Calculated properties

The Sr–Si complex (Sr_La–Si_La) in hexagonal La2O3 (charge +1, spin 1/2, about C1 symmetry, nucleus: La with 7 O at 2.34 to 2.77 Å, 2.77 Å from the atom with the most spin) was studied in DD-PBE0 on HSE06 geometries (remark: a lower, rearranged state exists; the isotropic part lacks core polarization), where its isotropic hyperfine constant a_iso of ¹³⁹La equals -12.9 MHz and its anisotropic HF constant b of ¹³⁹La (defined by A∥ = a + 2b) equals -0.93 MHz.